Within r²SCAN+rVV10, KHo2CuSe4 (Cmcm) (at 300 K) is found to have a lattice thermal conductivity of 2.3 W/(m K), an isotopically pure lattice thermal conductivity of 2.3 W/(m K), a lattice thermal conductivity in 100 nm grains of 1.6 W/(m K), a lattice thermal diffusivity of 1.4 mm²/s, an isochoric heat capacity of 1.61 MJ/(m³ K) and a heat capacity weighted anharmonic linewidth percent of frequency of 2.1.

Within HSE06 + SOC, AlTi4N3 MAX phase is found to have a undoped carriers of each sign (300 K) of 4.5e+20 per cm³, a undoped carriers of each sign (600 K) of 5.8e+20 per cm³ and a undoped carriers of each sign (900 K) of 8e+20 per cm³.